With DFT (PBE), we obtain for neutral antisite Bi on the Ru sublattice (BiRu) in bismuth ruthenium oxide in I4_1/amd (44-atom cell, chemical potentials of the pure elements) (remark: doubtful: it includes the strain energy of another functional's geometry) an E_f of 2.1 eV. With DFT (PBE), we obtain for a neutral F interstitial in Si2GeO6 in C2 (36-atom cell, from the pure elements) an E_f of 0.5 eV. With r2SCAN meta-GGA, we obtain for a neutral vacant I site (VI) in GeBrI in P3m1 (27-atom cell, chemical potentials of the pure elements) (remark: doubtful: it includes the strain energy of another functional's geometry) an E_f of 2.4 eV. With r2SCAN+rVV10, we obtain for a neutral vacant O site (VO) in magnesium monoxide in Fm-3m (32-atom host supercell, O-rich regime) an E_f of 7.7 eV. With r2SCAN meta-GGA, we obtain for a neutral vacant S site (VS) in ordered Cd0.75Zn0.25S in P-42m (referenced to the elemental phases, 32 atoms per supercell, biaxial ε∥ = -0.5% in (001)) an E_f of 2.8 eV. With r2SCAN meta-GGA, we obtain for a neutral vacant O site (VO) in ferroelectric lithium metatantalate in R3c (40-atom cell, chemical potentials of the pure elements) (remark: doubtful: it includes the strain energy of another functional's geometry) an E_f of 7.0 eV. Calculations on neutral interstitial Co (Co_i) in beta-cobalt metal (27-atom cell, chemical potentials of the pure elements) with EAM (force field) yield an E_f of 7.8 eV. With PW91, we obtain for a neutral vacant H site (VH) (next to 2 Ga) in ordered Al0.5Ga0.5H3 in Imma (32-atom cell, chemical potentials of the pure elements) (remark: doubtful: it includes the strain energy of another functional's geometry) an E_f of 0.6 eV. Calculations on a neutral vacant Be site (VBe) in BeTiB in P-6m2 (24-atom cell, chemical potentials of the pure elements) with MACE-MPA-0 (machine-learned potential) yield an E_f of 2.1 eV. With r2SCAN meta-GGA, we obtain for a neutral vacant La site (VLa) in LaYAl6 in P-6m2 (48-atom cell, chemical potentials of the pure elements) an E_f of 3.8 eV. Calculations on a neutral vacant O site (VO) (next to 1 Ga and 3 Mg) in AlGaMgO4 in R3m (28-atom cell, chemical potentials of the pure elements) with DFT (PBEsol) yield an E_f of 5.6 eV. With MACE-MPA-0+D3(BJ) (machine-learned potential), we obtain for neutral antisite Zn on the Cd sublattice (ZnCd) (site 5 of 5) in Cd5ZnSSe5 in Pm (24-atom cell, chemical potentials of the pure elements) an E_f of -0.2 eV. Calculations on a neutral vacant S site (VS) (next to 1 Pt and 2 Sn) in SnPtS4 in P2/m (24-atom cell, chemical potentials of the pure elements) with PET-OMat-S+D3(BJ) (machine-learned potential) yield an E_f of 2.0 eV. Calculations on a neutral vacant Si site (VSi) in C54 titanium disilicide in Fddd (36-atom host supercell, Si-rich regime) with DFT (PBEsol) yield an E_f of 2.9 eV. Calculations on a neutral vacant Si site (VSi) (site 5 of 5) in ordered Si0.5Ge0.5 in Cm (30-atom host supercell, Ge-rich regime) with DFT (PBE) yield an E_f of 3.1 eV. Calculations on a neutral vacant Sb site (VSb) (site 3 of 3) in Al3AsSb2 in P-4m2 (24-atom cell, chemical potentials of the pure elements) with DFT (PBE) (remark: doubtful) yield an E_f of 3.3 eV.